At the r²SCAN+D3(BJ) level, Be2ZnCdSe4 (space group Pc) (remark: doubtful: it includes the strain energy of another functional's geometry) shows an energy of mixing from BeZnSe2 and BeCdSe2 in the Pna21 structure of 6.346 meV/atom. According to DFT-HSE06, Be4ZnCd3Se8 (space group P1) (remark: doubtful: it includes the strain energy of another functional's geometry) has an energy of mixing from BeZnSe2 and BeCdSe2 in the Pna21 structure of 5.280 meV/atom.